Computed values

formula  space group  theory  result
PuB2C  R-3m  DFT-r2SCAN  average interband ε₂ between 800 and 2500 nm 26
Mg2Ti5C3  R-3m  DFT-r2SCAN  shortest Ti–C bond length 2.07 Å; minimum Mg–Mg interatomic distance 3.09 Å
BaPd12Si6  R-3m  DFT-r2SCAN  average interband ε₂ between 800 and 2500 nm 32
Sc3Ni2CuAl3  P-62m  DFT-r2SCAN  density of states at the Fermi level 0.58 per eV per atom
Sr4RhPd  C2/c  DFT-r2SCAN  ħω_p 2.32 eV; RMS Fermi velocity 4.03 ×10⁵ m/s; ρλ 38.7 ×10⁻¹⁶ Ω m²; minimum plasma energy ħω_p 1.78 eV; maximum plasma frequency 3.06 eV; ρ0λ along the best axis 23.6 ×10⁻¹⁶ Ω m²
Co2Ni4Rh3  P-1  DFT-r2SCAN  minimum Ni–Ni interatomic distance 2.50 Å; minimum Co–Co interatomic distance 2.52 Å; shortest Co–Ni bond length 2.52 Å; shortest Ni–Rh bond length 2.52 Å
La2RhAu3  Pmm2  DFT-r2SCAN  shortest Rh–Au bond length 2.62 Å; minimum Au–Au interatomic distance 2.72 Å; shortest La–Rh bond length 2.77 Å; shortest La–Au bond length 3.03 Å
C4H7N9  P21/c  r²SCAN+rVV10  mean Bader basin volume V_Bader of C 7.3 Å3; mean Bader basin volume V_Bader of H 5.7 Å3; mean Bader basin volume V_Bader of N 12.7 Å3
Sr3Pt3Ga8  Immm  DFT-r2SCAN  density of states at the Fermi level with spin-orbit coupling 0.24 per eV per atom
NiPdGaF6  C2/c  r²SCAN+U  E_f -2.17 eV atom⁻¹
Ba4Sn3MoO12  I4/mmm  r²SCAN+U  magnetization M 0.00 μB per atom
SrBiInCl6  P-31c  r²SCAN+rVV10  Cl 3p orbital occupancy per atom 5.6; occupied Cl 3p band center relative to the valence band maximum -2.74 eV